Computed values

When Zn9AlGa2 [P-1] is calculated with PET-OMat-S (machine-learned potential) (remark: doubtful: it relaxed to a cell whose proportions differ from the given one's by over 8%), the formation energy per atom is 0.02 eV per atom.

We ran r²SCAN on Al7P4Sb3 [R3m] and found that its formation energy per atom is -0.45 eV per atom.